First-principles data

CrRh₂Ni₅ (Pbam, no. 55), neutral Cr-on-Ni antisite defect (CrNi) (site 2 of 3), periodic cell with 32 atoms; DFT-PBEsol; near-Fermi-level density of states (DOS, window half-width ≈ 0.4 eV) 1.428 states/eV per atom
MoReS₃Se (Pmm2, no. 25), Bi replacing Re (BiRe) (next to 4 S and 2 Se), site fraction 1/4; rVV10; near-Fermi-level density of states (DOS, window half-width ≈ 0.4 eV) 0.454 states/eV per atom
Y₂Co₂Zn (P4/mbm, no. 127), Li replacing Zn (LiZn), site fraction 1/6; DFT-r2SCAN; near-Fermi-level density of states (DOS, window half-width ≈ 0.4 eV) 0.814 states/eV per atom; electron spin polarization in an energy window around EF -34.34 %; total spin magnetic moment of the cell 12.06 μB; maximum spin magnetic moment on a single atom 1.520 μB
four-layer hexagonal BaRuO₃; r2SCAN+rVV10; near-Fermi-level density of states (DOS, window half-width ≈ 0.4 eV) 0.578 states/eV per atom
Zr₈C₄O₃ (C2/m, no. 12), N replacing C (NC) (site 3 of 3), site fraction 1/8; HSE12s+SOC; near-Fermi-level density of states (DOS, window half-width ≈ 0.4 eV) 0.311 states/eV per atom
A15 V₃Sb; r2SCAN+D3(BJ)+SOC; near-Fermi-level density of states (DOS, window half-width ≈ 0.4 eV) 0.689 states/eV per atom
Ta₄Cr₃ (Cmmm, no. 65), Nb replacing Ta (NbTa) (15-fold site), site fraction 1/16; HISS; near-Fermi-level density of states (DOS, window half-width ≈ 0.4 eV) 0.524 states/eV per atom
CsCl-type PdCu, Sn replacing Cu (SnCu), site fraction 1/16; PBEsol+SOC; near-Fermi-level density of states (DOS, window half-width ≈ 0.4 eV) 0.645 states/eV per atom